step CH3CH2OH* → CH3CHOH* + H* on hfac-precovered Ir(111) (1.9 hfac/nm²), 1.61 nm² cell, hfac: hexafluoroacetylacetonate | r2SCAN+rVV10//rev-vdW-DF2 (remark: the same calculation in rev-vdW-DF2 missed its lab check on clean surfaces' barriers; the barrier may be too high, as the path starts above the reactants' lowest state; any barrier to entering the layer is left out) | transition-state energy relative to the gas-phase reactant: -0.36 eV
α-cristobalite SiO2(101) surface with 4.9 single silanols/nm², etch step (*CH2)SiF3 + HCl(g) → *CH3 + SiClF3(g) (HCl breaking the last Si-C back bond), 1.63 nm² surface cell | r2SCAN+rVV10 | slab HOMO energy vs. vacuum after reaction, with any gas-phase product removed: -7.99 eV | lowest unoccupied energy level of the slab relative to vacuum after the reaction step and removal of any gaseous product: -1.37 eV | Δμ⊥ per cell (outward positive, post-step minus pre-step surface, any gas product gone): 0.23 e Å
(Zn, Sb) co-doped anatase TiO2 (4 Zn_Ti + 8 Sb_Ti in 12 f.u.), most stable of the configurations tested, unstressed, monoclinic Cm | r2SCAN+rVV10 (remark: not checked against measurements) | CN_eff(Zn): 5.8 | maximum displacement of zinc atoms from their ideal sites: 0.13 Å | maximum displacement of oxygen atoms from their ideal sites: 0.17 Å
wurtzite GaN [P63mc], Cd on Ga's site next to Mg on Ga's site, charge -1, spin 1/2, about Cs symmetry, nucleus: N with 2 Ga at 1.91 Å, 1 Mg at 2.05 Å and 1 Cd at 2.25 Å, with the most spin | r2SCAN on HSE06 geometries | ¹⁴N NQCC: 4.02 MHz | net unpaired spin inside the atomic Voronoi polyhedron: 0.548 electrons
third transition state for cleavage of the Si–Ge bond in the SiGe cluster model SiH(OH)2-GeH3 by NH2O⁻ in aqueous solution, 3 further explicit waters, etchant at 1 mol/L, associative path; at this point: H transfer | ωB97M-V/SMD//B3LYP-D4 | q_IAO(central Si): 1.63 e | charge of the departing Ge atom in the intrinsic atomic orbital basis: -0.10 e
wurtzite Zn0.67Mg0.33O doped with Ga (8.33% of cation sites), charge-compensated by cation vacancies (4.17% of cation sites), zero stress, one Zn26Mg16Ga4O48 SQS supercell, coherent switching path through the planar layered-hexagonal structure | DFT (LDA) | spontaneous polarisation along c, taken as half the switched charge: 76.3 μC/cm²
HfS2 (P-3m1) with Br on 5.56% of the S sites (1.7×10²¹ cm⁻³), bulk layered crystal, periodic array of neutral dopants, at the undoped r2SCAN+rVV10 lattice, no spin-orbit coupling | HSE06 on r2SCAN+rVV10 geometries (remark: this method missed its lab check) | calculated change in Eg on adding as many electrons to the undoped host in jellium: -0.016 eV | electron effective mass from the plasma frequency (undoped host in jellium, same n): 0.666 m_0 | Drude plasma frequency of the pristine host with the same electron concentration and a uniform compensating background: 1.85 eV
non-crystalline In-Zn oxide of metal composition In:Zn = 5:1, O atom (bonded to 3 In and 1 Zn; 3.03 Å from the defect) at an O vacancy (charge +2; the missing O was bonded to 3 In and 1 Zn; nearest metals Zn at 1.3 Å, In at 2.3 Å, In at 2.4 Å, In at 2.9 Å and Zn at 3.2 Å) | DFT-r2SCAN (remark: such values missed their lab check; a learned potential made the glass; includes a lasting rearrangement of the glass) | electric quadrupole coupling constant C_Q of the O-17 nucleus: -1.49 MHz | quadrupolar asymmetry: 0.42
CH2NC(CH3)NCH adsorbed on Al/Ru-terminated RuAl(110) | optB88-vdW//rev-vdW-DF2 (remark: the same calculation in rev-vdW-DF2 missed its lab check; some starts fell apart, so it may be short-lived) | formation energy taking CH4(g), NH3(g) and H2(g) as reference states: 3.75 eV
hexagonal germanium dioxide, fluorine–yttrium defect pair (F(O)–Y(Ge)), charge -1, spin 1/2, about C1 symmetry, nucleus: O with 1 Ge at 1.69 Å and 1 Y at 2.09 Å, 3.38 Å from the atom with the most spin | r2SCAN on HSE06 geometries (remark: this charge is never the stable one; in a test radical the isotropic part was over 25% off the all-electron value) | Fermi contact hyperfine coupling a_iso of ¹⁷O: -18.8 MHz | anisotropic ¹⁷O hyperfine coupling constant b (A∥ = a + 2b): -1.34 MHz
amorphous In-Ga-Zn-O (In:Ga:Zn = 3:1:1), O atom (neighbours In at 2.13 Å (which has 5 O), In at 2.13 Å (6 O), In at 2.14 Å (6 O), In at 2.35 Å (5 O)), quenched structure 8, no defects, broadening of 1 eV, energy axis shifted so the ZnO peak matches experiment | r2SCAN with half a core hole (remark: not checked against measurements; a learned potential made the glass) | σ_peak (O K-edge absorption, 1st of 3 peaks): 1.07 Mb | O K-edge absorption cross section at the 2nd of 3 peaks: 1.00 Mb | oxygen K-edge X-ray absorption cross section at peak 3 of 3: 0.96 Mb
tetragonal (P42/nmc) ZrO2 with La on 6.25% of the cation sites, Sc on 6.25% of the cation sites and compensating vacancies on 3.12% of the O sites, stress-free, one quasi-random Zr28La2Sc2O62 cell | DFT-PBEsol (remark: not checked against measurements; the tetragonal cell is distorted, and is tetragonal only on average; the atoms moved further after the cell was relaxed, which leaves some stress) | calculated band gap (counting any defect levels): 3.83 eV